Relaxed structures from a DFT study of these cases:
- C on O's site with added H near the interface of amorphous SiO2 on amorphous InGaZnO4
- C on O's site near the interface of amorphous SiO2 on amorphous InGaZnO4

They can include metastable forms and reference structures, such as a clean host or a free molecule. Learned potentials proposed many of the starting structures, and made any amorphous part.

A periodic cell (CGa20HIn20O149Si35Zn20, charge +7), relaxed in r2SCAN:
246
Lattice="11 0 0 0 11 0 0 0 26.3236" pbc="T T T"
Zn 0.987 5.553 0.034
Si 9.252 9.952 0.068
O 7.63 9.939 0.202
O 6.768 1.813 0.473
O 2.096 2.162 0.518
O 4.625 3.503 0.524
O 1.914 7.343 0.538
O 9.763 8.348 0.51
O 2.117 10.128 0.617
Ga 6.228 0.089 0.745
Zn 8.878 1.782 0.682
O 9.932 0.138 0.937
In 5.331 5.572 0.959
O 6.409 7.473 1.308
O 9.202 6.413 1.454
C 9.307 7.677 1.513
In 1.194 0.693 1.644
Zn 2.898 3.576 1.599
O 8.956 3.513 1.71
O 1.106 4.613 1.689
Ga 2.099 8.667 1.845
Ga 10.635 3.745 2.436
O 3.854 5.357 2.466
O 6.142 10.616 2.505
O 8.936 8.312 2.569
Zn 5.513 8.797 2.597
O 6.5 4.829 2.692
O 3.65 8.425 2.675
O 0.082 1.968 2.788
O 2.82 0.305 3.062
In 7.383 6.605 3.111
Zn 7.386 3.115 3.244
O 0.857 9.202 3.212
O 5.519 2.515 3.312
Ga 4.681 4.091 3.605
O 2.74 3.349 3.693
Zn 1.622 5.077 3.707
In 4.772 0.715 3.856
O 10.667 4.828 3.916
Zn 3.971 6.93 3.866
O 8.175 1.461 4.112
O 5.84 7.514 4.248
Ga 2.037 10.276 4.348
Zn 7.556 10.604 4.301
In 10.14 8.302 4.401
In 10.261 1.145 4.484
O 8.56 6.811 4.849
O 2.426 6.359 4.887
O 9.473 10.184 5.006
O 5.886 10.501 5.129
Ga 2.337 2.324 5.226
O 1.188 0.709 5.304
O 4.698 4.865 5.298
O 7.404 3.962 5.401
In 9.371 4.822 5.508
O 2.914 9.15 5.461
O 3.874 1.444 5.651
O 9.933 2.689 5.862
Zn 6.892 7.044 5.955
O 0.111 7.435 5.98
In 7.842 2.001 6.227
Zn 4.783 9.407 6.237
Ga 3.123 5.23 6.321
Ga 1.924 7.823 6.306
O 1.91 3.754 6.362
Ga 5.791 4.186 6.626
Zn 9.824 10.457 7.103
O 5.989 2.395 7.177
O 6.25 8.383 7.199
O 7.959 0.174 7.323
O 9.383 5.574 7.442
O 2.933 6.73 7.401
Ga 4.48 1.25 7.473
O 6.591 5.665 7.521
Zn 10.521 2.633 7.67
Ga 10.247 7.258 7.66
O 4.119 10.419 7.737
O 4.048 4.292 7.8
O 9.176 8.741 7.836
O 1.348 8.86 7.87
In 1.91 10.801 7.949
Ga 7.471 9.534 7.988
O 2.727 1.681 8.122
O 10.852 0.702 8.179
O 8.478 2.881 8.169
Ga 2.371 3.455 8.308
Ga 7.968 4.686 8.539
Zn 5.785 7.202 8.736
O 0.588 3.699 8.827
O 0.341 6.725 9.037
Ga 6.832 2.071 9.177
O 5.204 1.175 9.315
In 2.344 7.48 9.347
O 6.547 3.86 9.645
Zn 4.753 4.487 9.669
Ga 10.8 5.105 9.701
O 4.341 8.177 9.665
Zn 9.78 1.184 9.797
O 6.946 9.518 9.758
In 4.821 10.17 9.943
O 8.978 5.128 10.05
O 2.469 10.606 10.018
O 3.095 3.392 10.18
O 7.945 1.243 10.423
O 3.517 5.93 10.448
O 6.348 6.576 10.566
In 2.973 1.466 10.763
Zn 0.924 9.86 10.851
O 10.254 10.66 11.027
In 8.432 9.573 11.214
Ga 7.937 6.022 11.337
O 0.608 5.209 11.357
Ga 4.736 6.994 11.394
O 1.597 8.188 11.377
O 10.132 2.481 11.491
Zn 2.49 4.651 11.508
O 9.014 7.495 11.747
O 4.39 0.397 11.86
In 8.094 2.765 11.944
O 4.68 8.599 12.3
O 1.618 1.472 12.356
O 6.106 2.402 12.414
O 7.554 4.698 12.524
In 0.192 6.984 12.491
Ga 10.821 1.096 12.561
Zn 10.998 3.943 12.74
O 4.371 5.626 12.998
Si 5.144 1.232 13.051
O 7.613 9.566 13.101
In 2.785 8.807 13.267
O 2.186 4.262 13.463
In 5.791 4.128 13.653
O 10.226 5.481 13.656
O 2.104 6.869 13.667
Ga 5.797 9.158 13.747
O 9.936 10.936 13.682
Zn 8.54 7.901 13.78
O 5.888 0.118 13.948
O 4.214 2.28 13.886
O 10.436 8.332 13.897
O 1.381 10.127 13.908
Si 3.026 5.585 14.009
O 8.363 2.071 14.057
O 10.945 2.496 14.093
Zn 7.859 0.198 14.289
In 2.182 2.216 14.306
O 6.625 7.525 14.296
Si 10.884 9.801 14.412
O 4.184 9.09 14.805
Si 9.592 2.482 15.069
Si 9.826 5.428 15.237
O 6.378 5.003 15.337
O 8.614 6.513 15.431
O 3.513 5.47 15.52
Si 6.942 6.473 15.537
O 9.298 3.956 15.614
O 10.476 9.9 15.969
O 0.133 5.741 16.109
O 2.021 1.969 16.247
O 9.863 1.459 16.272
Si 4.117 9.582 16.376
O 5.494 10.395 16.522
O 7.974 10.784 16.461
O 2.828 10.486 16.645
Si 9.593 10.954 16.818
O 6.523 7.151 16.92
O 4.458 3.531 16.971
Si 3.637 4.915 17.063
O 4.171 8.309 17.337
Si 6.622 0.082 17.416
Si 2.49 0.921 17.363
O 6.34 1.669 17.535
O 2.118 4.76 17.599
Si 0.66 5.476 17.62
Si 5.271 7.286 17.942
O 4.488 5.881 18.043
Si 4.999 2.454 18.055
O 3.812 1.367 18.209
O 0.789 6.945 18.272
O 1.302 0.71 18.415
O 10.596 4.563 18.43
O 9.875 10.722 18.366
O 6.742 10.376 18.855
Si 10.913 0.667 19.207
O 10.112 2.062 19.23
O 5.923 7.86 19.314
O 5.364 3.216 19.437
Si 10.382 3.569 19.687
Si 1.252 7.347 19.751
O 2.788 7.859 19.765
Si 6.04 9.373 19.918
O 4.515 9.799 20.271
O 0.317 8.516 20.351
O 3.218 4.329 20.518
O 0.739 3.486 20.567
O 9.132 4.051 20.616
O 0.228 0.111 20.683
Si 4.769 3.951 20.733
O 1.163 6.052 20.717
Si 3.485 8.744 20.924
Si 1.745 4.605 21.089
O 5.53 5.364 21.1
O 6.816 9.406 21.329
Si 0.75 9.733 21.329
O 2.334 9.605 21.67
O 4.242 7.679 21.935
O 4.887 2.962 22.022
Si 8.773 3.914 22.17
Si 5.108 6.368 22.293
O 7.459 3.054 22.509
O 6.141 0.719 22.576
O 1.794 4.561 22.718
Si 6.899 10.296 22.687
O 8.604 5.399 22.834
O 0.021 9.598 22.758
O 8.496 10.633 22.828
Si 6.078 2.295 22.88
O 10.052 3.302 22.965
O 6.432 6.852 23.135
O 8.933 8.041 23.079
Si 8.017 6.766 23.349
Si 9.548 9.54 23.326
O 4.281 5.446 23.377
Si 2.887 4.816 23.833
O 6.376 9.491 23.983
O 5.73 2.498 24.478
Si 10.431 3.168 24.504
O 0.682 2.157 24.665
O 2.963 3.453 24.718
O 2.288 6.032 24.844
O 2.913 0.653 24.909
O 2.995 8.85 24.905
O 9.777 9.822 24.916
O 8.117 6.744 25.098
Si 2.203 2.105 25.207
O 10.647 4.668 25.286
H 8.871 7.312 25.335
O 9.117 2.708 25.353
Si 2.957 7.364 25.566
In 6.145 8.379 25.613
Si 3.227 10.271 25.692
O 4.509 6.998 25.873
Si 5.917 3.017 25.979
O 6.738 4.46 26.016
In 8.734 4.726 26.206
O 4.775 10.197 26.282

A periodic cell (CGa20HIn20O149Si35Zn20, charge +7), relaxed in r2SCAN:
246
Lattice="11 0 0 0 11 0 0 0 26.3236" pbc="T T T"
Si 9.4 9.889 0.098
O 7.771 9.889 0.235
O 2.057 7.41 0.431
O 6.864 1.803 0.521
Zn 9.005 1.843 0.518
O 2.172 2.235 0.492
O 2.25 10.256 0.471
O 4.678 3.436 0.553
Ga 6.362 0.043 0.713
O 10.04 0.203 0.816
O 9.986 8.463 0.848
In 5.365 5.541 0.899
O 6.413 7.47 1.373
O 8.961 3.612 1.503
In 1.226 0.745 1.558
Zn 2.909 3.625 1.645
Ga 2.245 8.802 1.615
O 1.105 4.73 1.695
O 9.188 6.661 1.853
C 9.476 7.885 1.894
Ga 10.591 3.831 2.311
O 3.904 5.371 2.427
O 6.217 10.594 2.498
Zn 5.487 8.793 2.561
O 0.079 2.045 2.664
O 6.493 4.788 2.704
O 3.597 8.554 2.722
Zn 7.382 3.011 2.815
O 0.947 9.656 2.843
O 9.299 8.623 2.942
H 0.007 9.388 2.878
O 2.894 0.414 3.021
In 7.341 6.577 3.091
O 5.546 2.536 3.336
Ga 4.77 4.153 3.626
O 2.768 3.435 3.719
Zn 3.87 6.935 3.75
In 4.804 0.745 3.845
Zn 1.506 5.072 3.763
O 10.584 4.685 3.946
O 8.175 1.563 3.991
Zn 7.536 10.718 4.081
O 5.735 7.49 4.211
Ga 2.093 10.452 4.334
In 10.256 1.292 4.389
O 2.397 6.367 4.868
O 8.288 6.651 4.965
In 9.48 8.328 5.13
O 9.442 10.384 5.086
O 5.952 10.564 5.148
O 1.16 0.829 5.222
Ga 2.358 2.377 5.209
O 4.729 4.905 5.355
O 2.789 9.191 5.413
In 9.279 4.741 5.538
O 3.842 1.406 5.649
O 7.321 3.931 5.633
O 9.836 2.63 5.919
Zn 6.533 6.826 5.952
O 0.039 7.29 5.967
In 7.749 1.938 6.191
Zn 4.745 9.428 6.156
Ga 3.11 5.251 6.317
Ga 1.836 7.82 6.251
O 1.913 3.769 6.38
Ga 5.724 4.122 6.746
O 6.136 8.327 7.146
Zn 9.751 10.605 7.133
O 5.93 2.305 7.255
O 7.867 0.18 7.443
O 2.833 6.736 7.383
O 9.092 8.649 7.39
Ga 4.423 1.178 7.488
O 9.37 5.483 7.495
Zn 10.486 2.638 7.698
O 6.52 5.618 7.66
Ga 10.252 7.154 7.693
O 4.044 10.357 7.698
O 4.026 4.301 7.836
O 1.238 8.833 7.834
Ga 7.387 9.467 7.882
In 1.866 10.756 7.985
O 2.689 1.652 8.135
O 10.84 0.706 8.228
O 8.462 2.779 8.258
Ga 2.359 3.439 8.323
Ga 7.927 4.593 8.594
O 0.573 3.701 8.838
Zn 5.79 7.203 8.8
O 0.266 6.731 9.132
Ga 6.802 1.93 9.18
In 2.304 7.452 9.348
O 5.151 1.057 9.359
O 6.526 3.721 9.711
Zn 4.757 4.458 9.726
Ga 10.746 5.068 9.739
O 4.293 8.133 9.666
O 6.947 9.353 9.675
Zn 9.73 1.229 9.822
In 4.775 10.091 9.991
O 2.448 10.565 10.039
O 8.926 5.1 10.092
O 3.081 3.364 10.19
O 7.878 1.085 10.489
O 3.465 5.901 10.472
O 6.28 6.494 10.613
In 2.958 1.437 10.77
Zn 0.894 9.858 10.909
O 10.239 10.683 11.03
In 8.354 9.69 11.193
O 0.565 5.191 11.382
Ga 7.904 6.031 11.38
O 1.57 8.173 11.374
O 10.036 2.492 11.477
Zn 2.438 4.609 11.518
Ga 4.685 6.936 11.455
O 8.969 7.521 11.742
O 4.321 0.374 11.929
In 7.995 2.756 11.921
O 1.558 1.536 12.329
O 4.658 8.601 12.278
O 6.025 2.404 12.43
Ga 10.77 1.117 12.55
In 0.151 6.997 12.492
O 7.517 4.69 12.553
Zn 10.912 3.958 12.751
O 4.351 5.643 13.025
Si 5.085 1.232 13.098
O 7.562 9.596 13.079
In 2.758 8.816 13.259
O 2.163 4.276 13.476
In 5.763 4.124 13.699
O 10.186 5.511 13.664
O 2.074 6.883 13.675
Ga 5.761 9.173 13.75
O 9.888 10.957 13.678
Zn 8.506 7.935 13.751
O 1.336 10.154 13.829
O 4.172 2.284 13.943
O 10.403 8.355 13.902
O 5.853 0.128 13.987
Si 2.994 5.6 14.026
O 8.299 2.09 14.055
O 10.882 2.514 14.082
Zn 7.824 0.209 14.308
In 2.127 2.239 14.303
O 6.604 7.55 14.293
Si 10.855 9.829 14.395
O 4.144 9.097 14.795
Si 9.528 2.508 15.064
Si 9.793 5.455 15.249
O 6.357 5.034 15.357
O 8.592 6.55 15.441
O 3.491 5.478 15.532
Si 6.923 6.505 15.544
O 9.245 3.985 15.605
O 10.506 9.956 15.963
O 0.11 5.736 16.114
O 1.969 1.956 16.237
O 9.809 1.496 16.272
Si 4.084 9.568 16.378
O 7.974 10.761 16.435
O 5.489 10.331 16.531
O 2.802 10.483 16.647
Si 9.586 10.982 16.813
O 6.499 7.183 16.922
O 4.446 3.532 16.967
Si 3.625 4.916 17.074
O 4.123 8.278 17.313
Si 6.62 0.054 17.393
Si 2.458 0.923 17.36
O 6.319 1.64 17.452
O 2.104 4.752 17.602
Si 0.649 5.479 17.625
Si 5.247 7.296 17.948
Si 4.998 2.429 18.019
O 4.484 5.877 18.052
O 3.797 1.359 18.179
O 0.805 6.955 18.256
O 1.275 0.748 18.425
O 10.578 4.579 18.441
O 9.854 10.766 18.363
O 6.775 10.388 18.844
Si 10.891 0.693 19.232
O 10.082 2.087 19.305
O 5.909 7.888 19.305
O 5.424 3.138 19.408
Si 10.383 3.607 19.72
Si 1.311 7.361 19.723
O 2.825 7.935 19.7
Si 6.086 9.392 19.927
O 4.571 9.844 20.293
O 0.354 8.491 20.358
O 0.769 3.506 20.544
O 3.272 4.194 20.484
O 0.22 0.087 20.685
Si 4.837 3.882 20.703
O 9.176 4.157 20.684
O 1.314 6.048 20.665
Si 3.526 8.771 20.895
O 5.549 5.329 20.988
Si 1.826 4.581 21.051
O 6.901 9.41 21.315
Si 0.777 9.718 21.329
O 2.369 9.619 21.647
O 4.278 7.66 21.856
O 5.014 2.931 22.017
Si 8.865 3.885 22.235
Si 5.194 6.367 22.175
O 7.584 2.96 22.521
O 6.237 0.662 22.607
O 1.89 4.563 22.681
Si 6.97 10.222 22.725
O 0.085 9.561 22.77
Si 6.182 2.238 22.888
O 10.222 3.276 22.891
O 6.567 6.845 22.883
O 9.052 7.904 23.039
O 8.562 10.506 22.964
O 8.652 5.243 23.155
O 4.395 5.462 23.305
Si 8.06 6.718 23.449
Si 9.634 9.387 23.376
Si 2.992 4.867 23.775
O 6.368 9.412 23.983
Si 10.587 3.17 24.437
O 5.823 2.438 24.493
O 0.826 2.154 24.628
O 3.073 3.539 24.712
O 3.12 0.761 24.849
O 2.394 6.105 24.753
O 3.162 8.917 24.822
O 9.911 9.567 24.975
O 7.959 6.752 25.119
Si 2.346 2.169 25.184
O 9.204 2.746 25.197
O 10.795 4.657 25.245
Si 3.11 7.421 25.455
In 6.444 8.236 25.6
Si 3.411 10.35 25.589
In 8.739 4.843 25.806
O 4.636 7.009 25.823
Si 5.965 2.971 25.993
O 6.767 4.407 26.037
Zn 1.09 5.619 26.304
O 4.893 10.235 26.286

A periodic cell (CGa20HIn20O149Si35Zn20, charge +7), relaxed in r2SCAN:
246
Lattice="11 0 0 0 11 0 0 0 26.3236" pbc="T T T"
Si 8.949 9.965 0.037
Zn 0.704 5.784 0.167
O 6.511 2.001 0.284
O 4.622 4.014 0.258
O 9.773 6.912 0.369
O 2.464 2.288 0.473
Zn 8.479 2.272 0.527
Ga 6.022 0.26 0.552
O 1.895 7.369 0.629
O 9.378 0.434 0.653
O 2.187 10.316 0.796
In 5.474 5.806 1.088
H 10.101 0.596 1.304
Zn 2.938 4.011 1.252
O 9.385 8.937 1.302
C 9.57 7.644 1.365
O 1.019 4.506 1.625
O 6.56 7.551 1.659
Ga 2.202 8.753 1.881
In 2.052 1.187 2.137
O 8.89 3.249 2.11
O 6.028 10.778 2.267
Ga 10.647 3.497 2.447
O 0.036 1.561 2.561
O 3.846 5.201 2.582
O 9.557 7.148 2.558
O 3.774 8.246 2.607
Zn 5.534 8.979 2.603
O 6.565 4.848 2.799
O 5.638 2.468 3.294
O 1.012 9.027 3.342
O 3.211 10.981 3.31
Zn 7.528 2.895 3.442
In 7.35 6.644 3.361
O 2.456 2.84 3.6
Ga 5.006 4.136 3.59
Zn 1.732 4.769 3.704
In 5.133 0.634 3.976
O 10.789 4.538 3.969
Zn 3.93 6.926 3.981
In 10.344 0.909 4.439
O 8.189 1.117 4.425
In 10.328 8.026 4.363
Ga 2.174 10.036 4.477
O 5.742 7.067 4.674
O 5.952 9.874 4.775
O 2.47 6.07 4.939
O 8.617 6.681 5.015
O 9.745 9.899 5.107
Zn 7.766 10.26 5.051
O 1.325 0.507 5.332
Ga 2.494 2.099 5.306
O 4.699 4.398 5.39
O 7.486 3.717 5.544
In 9.466 4.644 5.51
O 3.03 8.796 5.489
O 4.125 1.347 5.728
O 10.09 2.487 5.853
O 0.168 7.172 6.035
Zn 6.941 6.663 6.168
Zn 4.91 9.08 6.221
Ga 3.201 4.999 6.361
Ga 1.969 7.554 6.376
In 8.087 1.845 6.459
O 2.01 3.504 6.459
Ga 5.838 3.886 6.746
O 7.997 10.767 7.091
Zn 10.014 10.161 7.164
O 6.346 8.131 7.315
O 6.162 2.108 7.442
Zn 10.939 2.447 7.534
O 9.44 5.315 7.481
O 2.975 6.466 7.474
Ga 4.556 1.027 7.56
O 6.658 5.341 7.68
Ga 10.264 7.01 7.684
O 4.234 10.207 7.686
O 4.192 4.096 7.915
O 1.414 8.682 7.885
O 9.278 8.528 7.995
In 2.019 10.606 7.971
O 10.957 0.523 8.147
Ga 7.563 9.264 8.1
O 2.802 1.507 8.151
O 8.738 2.627 8.366
Ga 2.525 3.299 8.428
Ga 8.083 4.419 8.646
Zn 5.775 6.99 8.8
O 0.714 3.508 8.916
O 0.4 6.51 9.029
Ga 6.695 1.825 9.388
In 2.354 7.281 9.395
O 5.082 0.946 9.514
Zn 9.744 1.33 9.712
Ga 10.855 4.917 9.743
O 4.332 7.99 9.661
O 6.669 3.615 9.838
Zn 4.872 4.389 9.812
O 6.955 9.423 9.815
O 9.027 5.054 10.116
In 4.811 9.927 10.104
O 2.536 10.461 10.066
O 3.206 3.271 10.266
O 7.9 1.016 10.541
O 3.533 5.791 10.547
O 6.315 6.386 10.607
Zn 0.85 9.797 10.727
In 3.004 1.336 10.804
O 10.305 10.775 10.957
In 8.432 9.782 11.242
O 1.547 8.162 11.308
O 0.635 5.154 11.397
Ga 7.974 6.014 11.375
O 10.019 2.523 11.452
Ga 4.741 6.89 11.488
Zn 2.483 4.503 11.579
O 8.999 7.52 11.741
In 7.985 2.769 11.929
O 4.25 0.338 12.11
O 4.706 8.635 12.201
O 1.582 1.659 12.317
O 5.987 2.416 12.42
Ga 10.815 1.148 12.487
In 0.179 7.003 12.477
O 7.545 4.705 12.583
Zn 10.852 3.972 12.722
O 4.438 5.712 13.081
In 2.755 8.925 13.146
O 7.588 9.603 13.093
Si 5.081 1.258 13.175
O 2.255 4.347 13.543
O 10.191 5.548 13.645
O 2.128 6.965 13.589
O 9.881 10.997 13.596
Zn 8.509 7.94 13.733
Ga 5.767 9.223 13.739
In 5.797 4.132 13.75
O 1.323 10.225 13.799
O 10.419 8.395 13.865
O 5.921 0.164 14.003
Si 3.049 5.712 14.032
O 8.285 2.152 14.052
O 4.222 2.319 14.065
O 10.878 2.56 14.06
Zn 7.87 0.245 14.286
In 2.142 2.322 14.314
O 6.559 7.593 14.296
Si 10.842 9.878 14.352
O 4.103 9.178 14.718
Si 9.53 2.571 15.043
Si 9.782 5.521 15.225
O 6.348 5.085 15.401
O 8.568 6.607 15.395
O 9.259 4.047 15.595
O 3.485 5.719 15.56
Si 6.899 6.568 15.551
O 10.437 10.021 15.912
O 0.073 5.876 16.096
O 1.847 1.985 16.224
O 9.787 1.558 16.25
Si 4.026 9.637 16.308
O 5.418 10.423 16.446
O 7.923 10.851 16.404
O 2.731 10.526 16.612
Si 9.538 0.049 16.784
O 4.298 3.665 16.902
O 6.516 7.262 16.937
Si 3.577 5.099 17.076
O 4.11 8.349 17.243
Si 6.529 0.199 17.284
Si 2.385 0.965 17.335
O 6.226 1.788 17.263
O 2.058 4.995 17.612
Si 0.582 5.663 17.623
Si 4.909 2.538 17.895
Si 5.243 7.417 17.935
O 3.754 1.425 18.086
O 4.489 5.992 18.072
O 0.622 7.147 18.26
O 9.808 10.858 18.337
O 10.552 4.697 18.412
O 1.243 0.802 18.452
O 6.608 10.607 18.765
Si 10.828 0.796 19.216
O 10.046 2.212 19.265
O 5.349 3.23 19.285
O 5.855 8.086 19.282
O 2.642 8.231 19.618
Si 10.329 3.736 19.691
Si 1.18 7.538 19.716
Si 6 9.604 19.883
O 3.102 4.154 20.329
O 4.495 9.982 20.363
Si 4.678 3.956 20.549
O 0.206 8.57 20.493
O 0.641 3.645 20.616
O 9.136 4.349 20.635
O 1.322 6.172 20.562
O 0.085 0.196 20.685
O 5.266 5.445 20.823
Si 3.371 8.946 20.88
Si 1.76 4.702 21.014
O 6.95 9.782 21.17
Si 0.632 9.854 21.395
O 2.232 9.782 21.678
O 4.006 7.727 21.782
O 4.901 3.059 21.879
Si 4.982 6.47 22.028
Si 8.805 4.078 22.177
O 7.505 3.169 22.331
O 6.45 7.03 22.396
O 1.901 4.788 22.632
Si 6.823 10.446 22.647
O 6.165 0.919 22.676
Si 6.107 2.508 22.781
O 10.925 9.798 22.85
O 10.092 3.444 22.937
O 8.929 8.081 22.872
O 8.501 5.471 23.086
Si 7.814 6.981 23.183
O 8.363 10.634 23.189
O 4.365 5.596 23.305
Si 9.48 9.507 23.432
O 5.971 9.479 23.594
Si 2.975 4.917 23.794
O 5.81 2.994 24.316
O 2.992 3.441 24.511
Si 10.458 3.386 24.499
O 2.687 0.654 24.835
O 7.502 7.058 24.814
O 0.631 2.346 24.863
O 2.416 6.016 24.94
O 2.806 8.87 24.987
O 10.718 4.929 25.086
O 9.701 9.446 25.074
Si 2.212 2.18 25.171
O 9.051 3.108 25.272
In 6.014 8.538 25.326
In 8.65 5.334 25.373
Si 2.941 7.391 25.657
Si 3.064 10.331 25.691
Si 5.926 3.371 25.852
O 4.526 7.208 26.035
O 4.664 10.308 26.068
O 6.937 4.626 26.219
O 7.344 10.037 26.22

A periodic cell (CGa20HIn20O149Si35Zn20, charge +6, net moment 1 μB), relaxed in r2SCAN:
246
Lattice="11 0 0 0 11 0 0 0 26.3236" pbc="T T T"
Si 8.974 9.975 0.047
Zn 0.719 5.778 0.178
O 6.519 2.006 0.259
O 4.624 4.021 0.251
O 9.799 6.922 0.341
Ga 6.029 0.268 0.545
O 2.487 2.279 0.476
Zn 8.487 2.264 0.52
O 1.905 7.37 0.615
O 9.412 0.442 0.654
O 2.205 10.311 0.786
In 5.466 5.813 1.102
H 10.118 0.621 1.326
Zn 2.953 3.991 1.287
C 9.588 7.637 1.35
O 9.403 8.932 1.3
O 1.027 4.495 1.62
O 6.561 7.577 1.619
Ga 2.22 8.749 1.879
In 2.048 1.173 2.141
O 8.888 3.252 2.094
O 6.036 10.79 2.255
Ga 10.648 3.488 2.442
O 0.029 1.55 2.54
O 9.568 7.124 2.531
O 3.862 5.196 2.588
O 3.799 8.228 2.579
Zn 5.55 8.991 2.656
O 6.584 4.872 2.801
O 5.636 2.486 3.26
In 7.364 6.68 3.339
O 1.032 9.019 3.332
O 3.219 10.971 3.313
Zn 7.536 2.869 3.433
O 2.438 2.825 3.603
Ga 5.04 4.158 3.608
Zn 1.716 4.752 3.729
In 5.141 0.652 3.959
O 10.781 4.524 3.964
Zn 3.918 6.924 3.973
In 10.349 0.901 4.437
O 8.172 1.116 4.412
In 10.337 8.014 4.361
Ga 2.179 10.025 4.483
O 5.739 7.068 4.656
O 5.943 9.859 4.726
O 2.472 6.061 4.937
O 8.617 6.651 5.009
Zn 7.769 10.241 5.002
O 9.749 9.894 5.091
Ga 2.491 2.092 5.316
O 1.348 0.489 5.374
O 4.706 4.398 5.404
In 9.444 4.622 5.505
O 3.049 8.776 5.483
O 7.453 3.682 5.574
O 4.152 1.371 5.71
O 10.079 2.479 5.848
O 0.178 7.161 6.042
Zn 6.941 6.623 6.147
Zn 4.932 9.039 6.182
Ga 3.197 4.989 6.361
Ga 1.976 7.549 6.384
In 8.077 1.815 6.465
O 2.01 3.505 6.46
Ga 5.827 3.857 6.769
Zn 9.997 10.162 7.132
O 7.974 10.736 7.051
O 6.338 8.086 7.298
Ga 4.542 1.024 7.532
O 6.153 2.067 7.501
O 9.432 5.298 7.486
O 2.965 6.44 7.48
Zn 10.885 2.46 7.556
O 6.657 5.315 7.695
Ga 10.254 6.992 7.672
O 4.289 10.198 7.676
O 4.195 4.073 7.932
O 1.455 8.675 7.9
In 1.959 10.629 7.944
O 9.291 8.522 7.995
O 2.8 1.497 8.094
Ga 7.567 9.224 8.056
O 10.922 0.518 8.158
O 8.766 2.623 8.358
Ga 2.515 3.279 8.434
Ga 8.084 4.393 8.655
Zn 5.778 6.906 8.775
O 0.709 3.507 8.924
O 0.379 6.509 9.036
Ga 6.625 1.792 9.43
In 2.337 7.245 9.403
O 5.006 0.932 9.605
O 4.331 7.908 9.63
Zn 9.711 1.326 9.72
Ga 10.841 4.916 9.745
Zn 4.853 4.367 9.842
O 6.944 9.411 9.762
O 6.659 3.584 9.868
In 4.793 9.86 9.886
O 2.537 10.464 10.044
O 9.013 5.039 10.129
O 3.191 3.238 10.271
O 7.865 0.993 10.542
O 3.515 5.765 10.585
O 6.31 6.366 10.613
Zn 0.83 9.796 10.67
In 3.04 1.302 10.858
O 10.295 10.783 10.969
In 8.409 9.77 11.2
O 1.538 8.178 11.291
O 0.613 5.154 11.407
Ga 7.962 6.001 11.389
O 9.959 2.521 11.466
Ga 4.738 6.891 11.487
Zn 2.446 4.465 11.584
O 8.987 7.513 11.743
In 7.916 2.75 11.931
O 4.716 8.653 12.165
O 1.551 1.746 12.307
O 4.059 0.353 12.364
O 5.91 2.392 12.43
Ga 10.805 1.16 12.484
In 0.206 7.018 12.493
O 7.522 4.691 12.601
Zn 10.76 3.98 12.694
O 4.466 5.755 13.105
In 2.783 9.023 13.088
O 7.581 9.626 13.063
Si 5.03 1.275 13.286
O 9.872 0.026 13.614
O 2.278 4.397 13.551
O 2.158 7.031 13.579
O 10.183 5.571 13.651
Zn 8.508 7.96 13.71
Ga 5.767 9.24 13.705
In 5.773 4.137 13.785
O 1.311 10.259 13.781
O 10.414 8.418 13.862
O 5.931 0.175 14.043
Si 3.065 5.769 14.029
O 8.254 2.172 14.067
O 10.853 2.595 14.066
O 4.258 2.386 14.207
Zn 7.877 0.252 14.267
In 2.134 2.379 14.302
O 6.575 7.622 14.293
Si 10.84 9.9 14.348
O 4.11 9.184 14.706
Si 9.508 2.591 15.045
Si 9.774 5.537 15.23
O 6.349 5.119 15.416
O 8.572 6.633 15.412
Si 6.904 6.6 15.55
O 9.238 4.068 15.604
O 3.478 5.763 15.568
O 10.446 10.04 15.912
O 0.072 5.877 16.099
O 1.832 1.998 16.207
O 9.769 1.577 16.256
Si 4.022 9.643 16.29
O 7.922 10.851 16.412
O 5.413 10.42 16.472
O 2.731 10.543 16.588
Si 9.536 0.063 16.78
O 4.303 3.696 16.902
O 6.509 7.303 16.931
Si 3.582 5.128 17.072
O 6.223 1.799 17.244
O 4.087 8.358 17.236
Si 6.529 0.209 17.284
Si 2.382 0.979 17.31
O 2.065 5.008 17.618
Si 0.583 5.665 17.622
Si 4.91 2.554 17.876
Si 5.235 7.445 17.927
O 3.749 1.447 18.063
O 4.493 6.015 18.076
O 0.616 7.147 18.266
O 9.812 10.864 18.333
O 1.248 0.81 18.438
O 10.558 4.694 18.415
O 6.61 10.645 18.78
Si 10.838 0.794 19.209
O 10.053 2.209 19.273
O 5.36 3.229 19.272
O 5.848 8.118 19.273
O 2.645 8.232 19.617
Si 10.339 3.733 19.694
Si 1.186 7.533 19.718
Si 5.995 9.632 19.885
O 3.121 4.145 20.336
O 4.484 10 20.361
Si 4.699 3.948 20.545
O 0.211 8.558 20.501
O 0.658 3.639 20.608
O 9.151 4.347 20.643
O 1.341 6.165 20.558
O 0.103 0.186 20.675
O 5.284 5.438 20.817
Si 3.379 8.944 20.877
Si 1.777 4.695 21.013
O 6.931 9.797 21.184
Si 0.639 9.847 21.396
O 2.238 9.77 21.684
O 4.029 7.726 21.768
O 4.935 3.038 21.863
Si 4.999 6.464 22.023
Si 8.82 4.069 22.185
O 7.534 3.136 22.327
O 6.469 7.015 22.39
O 1.907 4.78 22.63
O 6.163 0.905 22.741
Si 6.83 10.433 22.676
Si 6.127 2.501 22.792
O 10.933 9.796 22.849
O 10.115 3.44 22.938
O 8.941 8.074 22.881
O 8.507 5.459 23.09
Si 7.825 6.972 23.194
O 8.381 10.635 23.177
O 4.371 5.588 23.288
Si 9.49 9.503 23.437
O 6.026 9.434 23.629
Si 2.983 4.915 23.791
O 5.826 3.035 24.306
O 3.003 3.438 24.505
Si 10.474 3.384 24.504
O 2.703 0.654 24.828
O 7.518 7.045 24.821
O 0.646 2.344 24.869
O 2.421 6.022 24.92
O 2.819 8.871 24.973
O 10.734 4.925 25.087
O 9.715 9.454 25.076
Si 2.228 2.179 25.178
O 9.062 3.105 25.265
In 8.667 5.33 25.395
In 6.05 8.525 25.392
Si 2.948 7.392 25.645
Si 3.08 10.329 25.684
Si 5.933 3.386 25.852
O 4.53 7.194 26.019
O 4.681 10.308 26.053
O 6.945 4.634 26.229
O 7.37 10.057 26.223
